anatase TiO2 co-doped with 2 La and 1 W on Ti sites per 16 formula units, fully optimized lattice, most stable atomic arrangement found by HSE06 on r2SCAN+rVV10 geometries (remark: the same calculation in r2SCAN+rVV10 missed its lab check; the rutile cell is partly reconstructed; the rutile cell can't hold a distortion that may lower it; these methods wrongly put other TiO2 phases below rutile) → total-energy difference (this phase minus rutile) -83.1 meV per formula unit
anatase TiO2 co-doped with 1 Lu and 1 Ta on Ti sites per 16 formula units, fully optimized lattice, most stable atomic arrangement found by PBEsol (remark: the same calculation in r2SCAN+rVV10 missed its lab check; the rutile cell can't hold a distortion that may lower it; these methods wrongly put other TiO2 phases below rutile) → total-energy difference (this phase minus rutile) -54.0 meV per formula unit
α-PbO2-type TiO2 with 2 Al for Ti and 1 Mo for Ti in 16 formula units, lowest arrangement found, stress-free by r2SCAN+rVV10 (remark: this method missed its lab check; these methods wrongly put other TiO2 phases below rutile; the α-PbO2-type cell's phonons weren't tested) → total-energy difference (this phase minus rutile) -15.2 meV per formula unit
anatase TiO2:Sc (2 Sc replacing Ti, 1 O vacancy, 24-formula-unit cell), fully optimized lattice, most stable atomic arrangement found by PBEsol (remark: the same calculation in r2SCAN+rVV10 missed its lab check; these methods wrongly put other TiO2 phases below rutile) → total-energy difference (this phase minus rutile) -67.5 meV per formula unit
anatase TiO2 co-doped with 3 Sb and 1 Li on Ti sites per 16 formula units, fully optimized lattice, most stable atomic arrangement found by LDA (remark: the same calculation in r2SCAN+rVV10 missed its lab check; the rutile cell can't hold a distortion that may lower it; these methods wrongly put other TiO2 phases below rutile) → total-energy difference (this phase minus rutile) 48.5 meV per formula unit
anatase-phase TiO2 with 2 In substituted for Ti and 2 H inserted interstitially in a cell of 8 formula units, fully optimized lattice, most stable atomic arrangement found by LDA (remark: the same calculation in r2SCAN+rVV10 missed its lab check; these methods wrongly put other TiO2 phases below rutile) → total-energy difference (this phase minus rutile) 32.7 meV per formula unit
16-formula-unit brookite TiO2 cell containing 2 In in place of Ti and 1 vacant O site, fully optimized lattice, most stable atomic arrangement found by LDA (remark: the same calculation in r2SCAN+rVV10 missed its lab check; the rutile cell can't hold a distortion that may lower it; these methods wrongly put other TiO2 phases below rutile; the brookite cell's phonons weren't tested) → total-energy difference (this phase minus rutile) -22.9 meV per formula unit